DFT results

crystal, method, remark, result
"Fm-3m YB12(110) deposited on Fm-3m Cu(100), fit 4", r2SCAN+rVV10, -, work of separation per unit area 3.47 J/m^2; minimum distance across the interface d_min 2.11 Å; Φ(YB12) − Φ(Cu) 0.825 eV
P-3m1 CaCd2P2(0001) deposited on R-3c Al2O3(0001), r2SCAN+rVV10, -, work of separation per unit area 1.24 J/m^2; minimum distance across the interface d_min 2.30 Å; interfacial dipole -0.862 eV
"I4/mmm Bi2O2Se(101) on P63/mmc MoSe2(0001), fit 2", r2SCAN+rVV10, -, work of separation per unit area 0.359 J/m^2; minimum distance across the interface d_min 3.31 Å; interfacial dipole -0.190 eV
"Pm-3n Mo3Ge(110) on Fm-3m Al(100), fit 4", r2SCAN+rVV10, -, work of separation per unit area 4.66 J/m^2; minimum distance across the interface d_min 2.49 Å; Φ(Mo3Ge) − Φ(Al) -0.403 eV
I-42d CuInS2(110) deposited on Fd-3m Ge(110), r2SCAN+rVV10, -, work of separation per unit area 1.65 J/m^2; minimum distance across the interface d_min 2.35 Å; interfacial dipole 0.0496 eV
Fm-3m Au(110) deposited on P4_132 Mo3Al2C(110), r2SCAN+rVV10, -, work of separation per unit area 3.64 J/m^2; minimum distance across the interface d_min 2.45 Å; Φ(Au) − Φ(Mo3Al2C) 0.852 eV
P63/mmc Hf(10-10) on R-3m BaGeF6(01-12), r2SCAN+rVV10, this method failed a lab check: work of separation, work of separation per unit area 1.73 J/m^2
Fm-3m ScAs(100) on Fm-3m TiN(100), r2SCAN+rVV10, -, work of separation per unit area 0.925 J/m^2; minimum distance across the interface d_min 2.41 Å; Φ(ScAs) − Φ(TiN) 1.54 eV
I4/m Nb5Te4(100) deposited on P6_3/mmc WSe2(0001), r2SCAN+rVV10, this method failed a lab check: work of separation, work of separation per unit area 0.187 J/m^2
Imm2 Cu2GeTe3(101) deposited on F-43m ZnS(111)A, r2SCAN+rVV10, this method failed a lab check: work of separation, work of separation per unit area 0.887 J/m^2
R-3c Al2O3(01-12) on R-3m B(01-12), r2SCAN+rVV10, -, work of separation per unit area 2.80 J/m^2; minimum distance across the interface d_min 1.48 Å; interfacial dipole -1.94 eV
2L-VRhTe4, r2SCAN+rVV10, this method failed a lab check: work of separation, separation energy per unit area 0.428 J/m^2
F-43m GaP(110) deposited on R-3 CaPdF6(01-12), r2SCAN+rVV10, -, work of separation per unit area 1.03 J/m^2; minimum distance across the interface d_min 1.63 Å; interfacial dipole -0.730 eV
P6/mmm ThIr5(10-10) on I-42d MgGeP2(101), r2SCAN+rVV10, this method failed a lab check: work of separation, work of separation per unit area 2.96 J/m^2
"Pa-3 PdAs2(100) deposited on P4/nmm LaOF(001), fit 3", r2SCAN+rVV10, this method failed a lab check: work of separation, work of separation per unit area 0.706 J/m^2
"Fm-3m MgS(100) deposited on Pnma YCrO3(100), fit 2", r2SCAN+rVV10, -, work of separation per unit area 0.949 J/m^2; minimum distance across the interface d_min 2.07 Å; interfacial dipole 0.194 eV
P-3m1 PtSe2(0001) deposited on P6_3/mmc BN(0001), r2SCAN+rVV10, this method failed a lab check: work of separation, work of separation per unit area 0.323 J/m^2
"Pm-3m BaMoO3(100) deposited on Fm-3m TiC(100), fit 2", r2SCAN+rVV10, -, work of separation per unit area 1.68 J/m^2; minimum distance across the interface d_min 2.10 Å; Φ(BaMoO3) − Φ(TiC) -1.66 eV
Pm-3m NbIr3(111) deposited on P4_2/mnm TaO2(100), r2SCAN+rVV10, -, work of separation per unit area 3.07 J/m^2; minimum distance across the interface d_min 2.08 Å; Φ(NbIr3) − Φ(TaO2) 0.883 eV
"Cmcm TaB(111) on Pm-3m Ba3SnO(100), fit 3", r2SCAN+rVV10, -, work of separation per unit area 1.80 J/m^2; minimum distance across the interface d_min 1.96 Å; Φ(TaB) − Φ(Ba3SnO) 1.73 eV
Pnma ZrGe(110) deposited on I-42d CuBSe2(101), r2SCAN+rVV10, this method failed a lab check: work of separation, work of separation per unit area 1.48 J/m^2
Ibam SiSe2(110) deposited on Amm2 BaTiO3(100), r2SCAN+rVV10, -, work of separation per unit area 0.293 J/m^2; minimum distance across the interface d_min 2.89 Å; interfacial dipole -0.375 eV
I4/mmm Li2CN2(101) deposited on Cmc2_1 Si2N2O(110), r2SCAN+rVV10, -, work of separation per unit area 1.83 J/m^2; minimum distance across the interface d_min 1.78 Å; interfacial dipole -1.44 eV
Pm-3m CsBr(110) deposited on F-43m ZnTe(110), r2SCAN+rVV10, -, work of separation per unit area 0.224 J/m^2; minimum distance across the interface d_min 3.97 Å; interfacial dipole -0.180 eV
Fm-3m Cu(110) on R-3m Ge4As2Te7(0001), r2SCAN+rVV10, this method failed a lab check: work of separation, work of separation per unit area 1.43 J/m^2
Ba(110) on TaC(001) (rock salt structure), r2SCAN+rVV10, -, interface separation energy 1.33 J/m^2; adhesion energy Wad (capped at twice the metal's surface energy) 0.798 J/m^2; contact angle (CA) 0 °; interface distance d_int 2.77 Å
R-3m RbHoS2(0001) deposited on P6_3/mmc BN(0001), r2SCAN+rVV10, -, work of separation per unit area 0.172 J/m^2; minimum distance across the interface d_min 3.55 Å; interfacial dipole -0.157 eV
Pm-3m CsPbBr3(110) deposited on Pmc2_1 AlInN2(100) [wurtzite (11-20)], r2SCAN+rVV10, -, work of separation per unit area 0.738 J/m^2; minimum distance across the interface d_min 2.38 Å; interfacial dipole -0.00756 eV
P-6m2 WC(10-10) deposited on P2_1/c TaON(11-1), r2SCAN+rVV10, this method failed a lab check: work of separation, work of separation per unit area 1.87 J/m^2
P6_3/mmc CuS(0001) deposited on P31c Si3N4(10-10), r2SCAN+rVV10, this method failed a lab check: work of separation, work of separation per unit area 1.29 J/m^2
R-3 BaSnF6(01-12) on F-43m TiCoSb(110), r2SCAN+rVV10, -, work of separation per unit area 1.56 J/m^2; minimum distance across the interface d_min 1.92 Å; interfacial dipole 0.252 eV
P4_2/mnm CrO2(101) deposited on P-3c1 Mg4Ta2O9(0001), r2SCAN+rVV10, this method failed a lab check: work of separation, work of separation per unit area 0.918 J/m^2